Simulation summary

| Compound | Space group | System | Functional | Remark | Result |
|---|---|---|---|---|---|
| La2Co4ZnGe3 (lanthanum cobalt zinc germanide) | P-4m2, no. 115 | - | AM05 | doubtful: it includes the strain energy of another functional's geometry | ΔE_f -0.43 eV atom⁻¹ |
| Ag2CdGeSe3Te | Cm, no. 8 | (010) biaxial strain, ε_∥ = +1.6%, ε_⊥ = 0 | HSE06 hybrid DFT | - | computed smallest direct gap 0.630 eV; strain-induced change in total energy 4.613 meV per atom; mean in-plane stress (negative in compression) 1.591 GPa |
| ZrNb2ReS8 | P3m1 | -1.6% biaxial strain in the (0001) plane | HISS | - | computed band gap E_g 0.00 eV |
| Na-Rh compound Na2Rh | Fm-3m, no. 225 | at 4 gigapascals | CHGNet 0.3.0 (machine-learned potential) | - | atomic volume 22.5 Å3/atom |